Ta3W4Ti (Pmm2)
functional: r²SCAN
density of states within about 0.2 eV of the Fermi energy: 0.900 states/eV per atom